When a Si atom (bonded to 3 H and Si; 2.7 Å above the adsorbate-free surface's top heavy atom) of intact adsorbed Si2H6 on fluorinated monoclinic HfO2(001), with 7.6 bridging F per nm² (coverage 0.95 per nm²) is calculated with HSE06 ΔSCF on r2SCAN+rVV10 geometries (remark: its lab check passed, but had no case like this; one of several forms of this termination; the surface is metastable, as it has a lower form), the Si 2p3/2 BE (vs. E_vac of the adsorbate-free surface, one-point calibration to experiment) is 106.09 eV.
We ran HSE06 ΔSCF on r2SCAN+rVV10 geometries on a surface Si atom (bonded to 3 C, and to Cl of the adsorbate; 0.2 Å below the adsorbate-free surface's top heavy atom; one of 2 alike) beside reacted BCl3 (split into BCl2 (on C and Si) and Cl (on Si)) on adsorbate-free 4H-SiC(11-20) surface (at a coverage of 0.93/nm²) (remark: its lab check passed, but had no case like this; other products may be lower) and found that its Si 2p3/2 BE (vs. E_vac of the adsorbate-free surface, one-point calibration to experiment) is 105.93 eV and its Si 2p3/2 chemical shift referenced to the substrate's own Si 2p3/2 line is 0.36 eV.
When a surface Si atom (bonded to 4 Ni and Si, and to S of the adsorbate; 0.1 Å above the adsorbate-free surface's top heavy atom; one of 2 alike) beside intact adsorbed SF4 on clean NiSi(010) (Pnma setting, b the shortest axis) (at a coverage of 0.89/nm²) is calculated with RPBE ΔSCF on r2SCAN+rVV10 geometries (remark: its lab check passed, but had no case like this; the thin slab distorts; the surface is metastable, as it has a lower form; at best metastable, as a reacted form is lower), the BE(Si 2p3/2) relative to the Fermi edge with single-line experimental calibration is 99.30 eV and the Si 2p3/2 chemical shift referenced to the substrate's own Si 2p3/2 line is -0.38 eV.
When a surface Si atom (bonded to 3 Co and 3 Si, and to Cl of the adsorbate; level with the adsorbate-free surface's top heavy atom; one of 2 alike) beside intact adsorbed AlMeCl2 on (111)-oriented CoSi2 with a bare surface ending in the atomic planes Si, Co, Si (at a coverage of 0.91/nm²) is calculated with PBEsol ΔSCF on r2SCAN+rVV10 geometries (remark: its lab check passed, but had no case like this; at best metastable, as a reacted form is lower), the BE(Si 2p3/2) relative to the Fermi edge with single-line experimental calibration is 99.74 eV and the Si 2p3/2 chemical shift referenced to the substrate's own Si 2p3/2 line is 0.16 eV.
We ran r2SCAN ΔSCF on r2SCAN+rVV10 geometries on a surface Si atom (bonded to 3 Si, and to B of the adsorbate; 1.2 Å below the adsorbate-free surface's top heavy atom) beside reacted BCl3 (split into BCl2 (on Si) and Cl (on Si)) on bare Si(111), with adatoms and rest atoms (2×2) (coverage 0.65 per nm²) (remark: its lab check passed, but had no case like this; the real surface's full reconstruction is left out; other products may be lower) and found that its Si 2p3/2 BE (vs. E_vac of the adsorbate-free surface, one-point calibration to experiment) is 103.93 eV, its Si 2p3/2 chemical shift referenced to the substrate's own Si 2p3/2 line is -0.15 eV, its ΔBE_initial(Si 2p3/2) vs. substrate peak is -0.31 eV and its Si 2p3/2 XPS shift due to final-state effects, measured from the substrate's own peak is 0.16 eV.
We ran PBEsol ΔSCF on r2SCAN+rVV10 geometries on a Si atom (bonded to 3 C and Cl) of intact adsorbed SiMe3Cl on bare, unpassivated (10-10) GaN (at a coverage of 1.01/nm²) (remark: its lab check passed, but had no case like this; at best metastable, as a reacted form is lower) and found that its Si 2p3/2 BE (vs. E_vac of the adsorbate-free surface, one-point calibration to experiment) is 106.69 eV.
When a Si atom (in a molecule with no bond to the surface; bonded to 2 H and 2 N) of intact adsorbed SiH2(NEt2)2 on β-Si3N4(0001) surface with 6.0 NH2 and 6.0 NH groups per nm² (at a coverage of 0.67/nm²) is calculated with r2SCAN ΔSCF on r2SCAN+rVV10 geometries (remark: its lab check passed, but had no case like this), the Si 2p3/2 BE (vs. E_vac of the adsorbate-free surface, one-point calibration to experiment) is 105.43 eV, the Si 2p3/2 chemical shift referenced to the substrate's own Si 2p3/2 line is 0.76 eV, the ΔBE_initial(Si 2p3/2) vs. substrate peak is 0.19 eV and the Si 2p3/2 XPS shift due to final-state effects, measured from the substrate's own peak is 0.57 eV.
We ran PBEsol ΔSCF on r2SCAN+rVV10 geometries on a surface Si atom (bonded to Si and 4 Ti, and to Zr of the adsorbate; 0.3 Å below the adsorbate-free surface's top heavy atom) beside intact adsorbed Zr(NMe2)4 on bare TiSi2 (001) substrate (C54 phase) (at a coverage of 0.64/nm²) (remark: its lab check passed, but had no case like this; the thin slab distorts; the surface is metastable, as it has a lower form; a bond of the surface opens) and found that its BE(Si 2p3/2) relative to the Fermi edge with single-line experimental calibration is 98.90 eV and its Si 2p3/2 chemical shift referenced to the substrate's own Si 2p3/2 line is -0.26 eV.